Calculated properties

At the r2SCAN meta-GGA level, Zr2NbB6 (space group P6/mmm) shows an electrons per atom (filled shells, Zr 4d) of 3.0, a band centre from the Fermi level (filled shells, Zr 4d) of -3.99 eV, an electrons per atom (filled shells, Nb 4d) of 4.1, a band centre from the Fermi level (filled shells, Nb 4d) of -4.49 eV, an electrons per atom (filled shells, B 2p) of 2.5 and a band centre from the Fermi level (filled shells, B 2p) of -5.42 eV. At the r²SCAN+rVV10 level, C9H7IN2O (space group P-1) shows a mean electron mass of 5.50 electron masses. According to r2SCAN meta-GGA, francium magnesium fluoride (Fr3Mg2F7) (space group I4/mmm) has a mean electron mass of 0.42 electron masses. At the r2SCAN meta-GGA level, Sr2Mg15Zn2 intermetallic (space group R-3m) shows an energy of formation of 0.0 eV per atom.